First-principles data

r2SCAN+rVV10 run on a free-standing (101) film of 3 cation layers cut from tetragonal (P42/nmc) ZrO2, indexed on a 3.6 × 3.6 × 5.2 Å cell, with 4 H2O taken up on each face per 45 Å² cell (remark: not checked against measurements; sensitive to the arrangement of H; the k-mesh can miss a band edge) finished: ionization energy averaged over both surfaces = 5.99 eV, mean electron affinity of the two faces = 1.08 eV, calculated band gap (counting any surface states) = 4.91 eV
LC-ωPBE-D3(BJ)/SMD//B3LYP-D4 run on the aqueous cleavage of the Si-O bond of SiF3-OSi(OH)3 (a cluster model of SiO2) by F⁻, 3 further explicit waters, etchant at 1 mol/L, associative path (remark: this method missed its lab check; the change with temperature is unreliable) finished: log10 of the pseudo-first-order Eyring rate constant per bond in s⁻¹ at 80 °C and 1 mol/L etchant = 7.0